Calculated properties

r²SCAN gives Cs3In3As2 in R-3m, #166 an E_form of -0.23 eV per atom.

SevenNet-0 (machine-learned potential) predicts that MnRhNiIn in Pmmm, #47 has an E_form of -0.22 eV per atom.

PBEsol predicts that CaLa3Ni2Si2 in P1, #1 has an E_form of -0.52 eV per atom.

SOGGA predicts that Ba2TiO2S2 in P2_1/m, #11 (remark: doubtful: it includes the strain energy of another functional's geometry) has an E_form of -2.48 eV per atom.